* MgBC (P-6m2), neutral B vacancy, 36-atom cell, from the pure elements: PBEsol ΔEf 1.9 eV
* hcp Al, neutral nitrogen interstitial (N_i), 36-atom supercell, referenced to the pure elements: PBEsol ΔEf -1.2 eV
* Mn2IrFe (Fm-3m), neutral iridium-on-manganese antisite (IrMn), 32-atom supercell, referenced to the pure elements: PET-OMat-S (machine-learned potential) ΔEf 0.8 eV
* ordered W0.6Mo0.4Si2 (C2/m), neutral silicon-site vacancy (VSi) (next to 1 Mo, 5 Si and 4 W), 30-atom supercell, referenced to the pure elements: PET-MAD-S 1.6 (machine-learned potential) ΔEf 1.8 eV